| formula | symmetry | system | functional | remark | result |
|---|---|---|---|---|---|
| amorphous InGaO_x (In/Ga = 3/1) | - | O atom (bonded to 3 In and 1 Ga; 2.85 Å from the defect) at an O vacancy (charge +2; the missing O was bonded to 4 In; nearest metals In at 2.5 Å, In at 2.6 Å, In at 2.7 Å, In at 2.8 Å and Ga at 2.9 Å) | r²SCAN | not checked against measurements; a learned potential made the glass; without the cell's charged background, about 0.2 eV higher per unit of positive charge; with the core hole its sign may differ | initial-state oxygen 1s core-electron binding energy minus its mean value in the film without defects 0.20 eV; change in the atom's initial-state O 1s binding energy on introducing the defect 0.03 eV |
| the reaction HCOOH* → HCOO* + H* on Ru(10-15) precovered with 5.9 C2H5 per nm² | - | 1.35 nm² cell | harmonic transition-state theory on RPBE//rev-vdW-DF2 | the layer has a lower arrangement that the search missed; the layer rearranges into a higher form than its reference, and a lower one may exist; the search may have missed a lower arrangement of the layer; any barrier to entering the layer is left out | log10 of the reactive sticking probability at 300 °C, assuming no blocking by the layer -13.2 |
| gaseous ZrOCl | - | name: chlorooxozirconium | binary-encounter-Bethe (BEB) theory on G0W0 levels//ωB97X-D3(BJ) | not checked against measurements | total electron-impact ionization cross section at 50 eV 10.1 Å²; total electron-impact ionization cross section at 70 eV 10.5 Å²; total electron-impact ionization cross section at 100 eV 10.1 Å²; total electron-impact ionization cross section at 200 eV 7.99 Å²; total electron-impact ionization cross section at 500 eV 4.69 Å²; total electron-impact ionization cross section at 1000 eV 2.84 Å² |
| beta-Si3N4 | P63/m | Hf on Si's site next to Si on N's site, charge +3, on the N site with 3 Si at 1.73 to 1.74 Å, atom: N with 4 Si at 1.85 to 1.87 Å, 4.5 Å from the defect | PBEsol ΔSCF on r2SCAN geometries | such values missed their lab check | ΔEB(N 1s) relative to the same site in the perfect lattice 2.81 eV; N 1s core-level shift with respect to the site-averaged pristine bulk value 2.91 eV |